Computed values

Within optPBE-vdW, Ni9ZnSi2 (P4/mmm) is found to have a density of states within about 0.4 eV of the Fermi level of 0.942 states/eV per atom, a spin polarisation near the Fermi level of -16.38 % and a largest spin moment on one atom of 0.266 μB.
Within r2SCAN meta-GGA, a V(O)^× center (site 5 of 5) in Al2Ge2O7 (P21/m) (periodic cell with 44 atoms) is found to have a mean outward shift of the defect site's first shell of neighbours of 0.118 Å and a largest shift of a host atom of 0.309 Å.
Gd substituting for La in La2AuIn8 (P4/mmm) (1 in 8) was studied in DFT (PBEsol), where its density of states within about 0.4 eV of the Fermi level equals 0.469 states/eV per atom, its spin polarisation near the Fermi level equals -7.77 %, its net spin moment of the cell equals 6.891 μB and its largest spin moment on one atom equals 7.011 μB.
Within HSE06 hybrid DFT, a Pb(Ga) center in LaIr2Ga2 (I4/mmm) (1 of 10 replaced) is found to have a substitution energy of 1.67 eV.
Within BLYP, Ca2Ir2GaAl(001) (C2/c) (4.2-Å-thick slab) (remark: doubtful: it includes the strain energy of another functional's geometry) is found to have a surface energy of 0.85 J/m².
In2BiSe (Fddd) was studied in DFT (PBEsol), where its volume equals 27.2 Å³ per atom.
A C(N) center (next to 3 Hf and 3 Nb) in HfNbN2 (P-6m2) (1 of 24 replaced) was studied in SOGGA, where its substitution energy equals 1.64 eV.
A Ga(B) center in Nb2RuB2 (P4/mnc) (1 of 16 replaced) was studied in PET-OMat-S (machine-learned potential), where its substitution energy equals 1.95 eV.